crystal, system, theory, remark, "pre-reaction adsorption energy, negative when bound [eV]", E_rxn (product vs. separated reactants) [eV]
H-terminated Si(001)-(2×1) except at the reaction site, "reaction PCl3(g) → PCl2* + Cl* (dissociative adsorption) at neighbouring atoms of two dimers in one row (bare Si and bare Si), slab model with a 2.36 nm² lateral cell", RPBE//r²SCAN+rVV10, not checked against measurements, -0.14, -2.36